DFT results

Formula	Symmetry	Case	Theory	Remark	Result
WMo3S8	Imm2	-1.5% biaxial strain in the (010) plane, other dimensions held	GFN1-xTB (tight binding)	doubtful: it relaxed to a cell whose proportions differ from the given one's by over 8%	energy relative to the unstrained structure 5.111 meV/atom; average of the two in-plane principal stresses (tension taken as positive) -3.218 GPa
beta-quartz O$_2$Si	-	+4.5% [1-100] uniaxial strain, lateral dimensions fixed	non-SCC DFTB (tight binding)	-	energy relative to the unstrained structure 17.02 meV/atom; uniaxial stress σ (positive in tension) 9.312 GPa
copper cadmium titanium sulfide Cu$_2$CdTiS$_4$	I-42m, no. 121	-0.75% (110) biaxial strain	PET-MAD-S 1.6 (machine-learned potential)	-	energy relative to the unstrained structure 0.662 meV/atom; average of the two in-plane principal stresses (tension taken as positive) -0.757 GPa
ordered Mn$_3$In$_{0.5}$Ga$_{0.5}$N	P4/mmm, no. 123	-4.5% (001) biaxial strain	MACE-MPA-0 (machine-learned potential)	-	energy relative to the unstrained structure 40.36 meV/atom; average of the two in-plane principal stresses (tension taken as positive) -14.00 GPa